Computed values

An inhibitor layer of pinacolborane (bound by HBpin → BC6H12O2* + ½ H2) on bare Ru(0001) (1.57 nm² cell) was studied in optB88-vdW//r²SCAN+rVV10 (remark: r2SCAN+rVV10 missed its lab check on layers' densities and losses), where its stepwise reaction energy per added molecule for a coverage increase from 0 to 0.6 molecules/nm² equals -1.14 eV.
Within optB88-vdW//r²SCAN+rVV10, (cyclopentadienyl)tris(dimethylamido)hafnium adsorbed on a full inhibitor layer of trimethoxy(phenyl)silane (bound by SiPh(OMe)3 + H* → SiC8H11O2* + CH4O; 2.5 per nm²), less one molecule per cell, on amorphous HfO₂ with 6.7 OH per 100 Å² of surface (1.19 nm² periodic slab model) (remark: not checked against measurements; one patch of a glass that a learned potential made; the reference layer relaxed to a lower form) is found to have an energy of molecular adsorption, with negative values meaning bound of -1.39 eV.
Within transition-state theory on r²SCAN+rVV10, the reaction Ru(EtCp)2 → C14H17Ru* + H* (by C-H scission, on the surface's metal atoms; Ru(EtCp)2 = bis(ethylcyclopentadienyl)ruthenium) at a full inhibitor layer of aniline (bound by aniline → C6H6N* + ½ H2; 3.5 per nm²), less one molecule per cell, on W(110)-(2×1)-O (0.5 ML, threefold hollow sites) (1.70 nm² slab cell, gas phase at 10 Pa) (remark: not checked against measurements; with estimated vibrations) is found to have an activation energy of the reaction from the adsorbed state, from the local Arrhenius slope at 250 °C of 1.17 eV, a log10 of the pre-exponential factor for the reaction from the adsorbed state in s⁻¹ at 250 °C of 13.5, a decadic logarithm of the rate coefficient in s⁻¹ for reaction out of the adsorbed state at 250 °C of 2.2, a base-10 logarithm of the reverse rate coefficient in s⁻¹ at 250 °C of 2.3 and a log10 of the reactive sticking coefficient at 250 °C of -5.6.
The reaction Ru(tmm)(CO)3 → Ru(tmm)(CO)2* + CO (Ru(tmm)(CO)3 = tricarbonyl(trimethylenemethane)ruthenium) at a full inhibitor layer of 3-hexyne (bound by hexyne + H* → C6H11*; 3.1 per nm²) on TiN(111), with a full layer of O in the places of the next N, and H on one O in three (1.62 nm² cell, gas at 10 Pa) was studied in transition-state theory on optB88-vdW//r²SCAN+rVV10 (remark: not checked against measurements; from a constrained structure, not a true saddle; the final products' energy is unknown; with estimated vibrations), where its base-10 logarithm of the per-site net rate in s⁻¹ at 150 °C, assuming no competing reactions equals -63.6, its base-10 logarithm of the per-site net rate in s⁻¹ at 250 °C, assuming no competing reactions equals -51.5 and its base-10 logarithm of the per-site net rate in s⁻¹ at 350 °C, assuming no competing reactions equals -43.3.
Within ωB97M-V//r²SCAN+rVV10, H2 adsorbed on amorphous Al₂O₃ with 7.2 OH nm⁻² after the reaction O-H* + MoOF₄ → O-MoOF₃* + HF (1.11 nm² periodic slab model) (remark: not checked against measurements; one patch of a glass that a learned potential made; the slab has a lower form) is found to have an energy of molecular adsorption, with negative values meaning bound of -0.12 eV.
Within RPBE//r²SCAN+rVV10, the reaction C4H9S* → C4H9* + S* at a full inhibitor layer of butanethiol (bound by BuSH → C4H9S* + ½ H2; 5.0 per nm²) on Mo(110), with half a layer of O in threefold hollows (2×1) (1.82 nm² cell) (remark: r2SCAN+rVV10 missed its lab check on layers' densities and losses) is found to have an activation barrier of 1.06 eV.
Tricarbonyl(trimethylenemethane)ruthenium adsorbed on a full inhibitor layer of phenol (bound by phenol + OH* → C6H5O* + H2O; 4.1 per nm²), less one molecule per cell, on amorphous SiO₂ with 4.1 OH per 100 Å² of surface (1.45 nm² slab cell, gas phase at 10 Pa) was studied in transition-state theory on optB88-vdW//r²SCAN+rVV10 (remark: not checked against measurements; one patch of a glass that a learned potential made; the slab has a lower form; with estimated vibrations), where its log10(θ) at adsorption-desorption equilibrium for the intact molecule, 250 °C, reactions ignored equals -6.7.
Within HSE06-D3(BJ)//r²SCAN+rVV10, dicobalt hexacarbonyl tert-butylacetylene adsorbed on amorphous Si₃N₄ with 4.3×10¹⁴ cm⁻² NH₂ and 4.3×10¹⁴ cm⁻² NH (1.16 nm² periodic slab model) (remark: not checked against measurements; a lower, reacted state exists; one patch of a glass that a learned potential made; the slab has a lower form) is found to have an energy of molecular adsorption, with negative values meaning bound of -1.06 eV.
Bis(cyclopentadienyl)ruthenium adsorbed on Si(100)(2×1) saturated with one NH₂/H pair per dimer (all NH₂ on one side of the row) (1.18 nm² periodic slab model) was studied in transition-state theory on r²SCAN+rVV10 (remark: not checked against measurements), where its Arrhenius activation energy of molecular desorption at 250 °C equals 0.57 eV, its log10 of the pre-exponential for desorption of the adsorbed molecule without reaction, in s⁻¹, at 250 °C equals 16.5, its log10 of the rate coefficient for molecular desorption in s⁻¹ at 150 °C equals 9.7, its log10 of the rate coefficient for molecular desorption in s⁻¹ at 250 °C equals 11.0, its log10 of the rate coefficient for molecular desorption in s⁻¹ at 350 °C equals 11.9 and its log10 of the rate coefficient for molecular desorption in s⁻¹ at 450 °C equals 12.5.
Within optB88-vdW//r²SCAN+rVV10, the reaction HfCp(OMe)3 → Hf(C5H5)(OMe)2* + OMe* (HfCp(OMe)3 = (cyclopentadienyl)trimethoxohafnium) on disordered RuO2 layer on Ru(0001), with 3.8 OH per nm² (a model of ruthenium's native oxide) (1.57 nm² cell) (remark: not checked against measurements; its electronic state is in doubt; one patch of a glass that a learned potential made) is found to have an adsorbed-product state energy with respect to the isolated reactants (with annealing of the surface) of -1.29 eV.
The reaction O-H* + MoO2Cl2 → O-MoO2Cl* + HCl at a full inhibitor layer of acetic acid (bound by AcOH + OH* → C2H3O2* + H2O; 4.1 per nm²), less one molecule per cell, on model native oxide of Mo: a-MoO₃, 4.1 OH nm⁻² (1.46 nm² slab cell, gas phase at 10 Pa) was studied in transition-state theory on rev-vdW-DF2//r²SCAN+rVV10 (remark: not checked against measurements; a structure isn't fully relaxed; from a constrained structure, not a true saddle; one patch of a glass that a learned potential made; the reference layer relaxed to a lower form; with estimated vibrations), where its base-10 logarithm of the per-site net rate in s⁻¹ at 250 °C, assuming no competing reactions equals 0.2, its base-10 logarithm of the per-site net rate in s⁻¹ at 400 °C, assuming no competing reactions equals -0.1 and its base-10 logarithm of the per-site net rate in s⁻¹ at 550 °C, assuming no competing reactions equals -0.2.
Within transition-state theory on rev-vdW-DF2//r²SCAN+rVV10, the reaction [C5H4N]* + MoCl5 → Cl* + [C5H4N]MoCl4* at a full inhibitor layer of pyridine (bound by pyridine → C5H4N* + ½ H2; 5.2 per nm²) on uncovered cubic TaN(100) in a distorted form (1.54 nm² slab cell, gas phase at 10 Pa) (remark: not checked against measurements; a structure isn't fully relaxed; each molecule is taken to wait as the bound ion; from a constrained structure, not a true saddle; the adsorbed precursor is ionized, so this holds only at about one per cell; the final products' energy is unknown; the ideal slab's distortion is peculiar to this cell; the reference layer relaxed to a lower form; with estimated vibrations) is found to have a base-10 logarithm of the per-site net rate in s⁻¹ at 250 °C, assuming no competing reactions of -41.3, a base-10 logarithm of the per-site net rate in s⁻¹ at 400 °C, assuming no competing reactions of -29.8 and a base-10 logarithm of the per-site net rate in s⁻¹ at 550 °C, assuming no competing reactions of -23.6.
The reaction Ru(EtCp)2 → C14H17Ru* + H* (by C-H scission; Ru(EtCp)2 = bis(ethylcyclopentadienyl)ruthenium) at a full inhibitor layer of butanethiol (bound by BuSH → C4H9S* + ½ H2; 5.9 per nm²), less one molecule per cell, on clean Cu(100) (1.01 nm² periodic slab model) was studied in optB88-vdW//r²SCAN+rVV10 (remark: not checked against measurements; a higher saddle may lie on the way; the reference layer relaxed to a lower form), where its ΔE‡ relative to the separated reactants equals 1.47 eV and its increase in TS energy caused by the inhibitor, relative to the uninhibited surface, each at its best site equals 1.34 eV.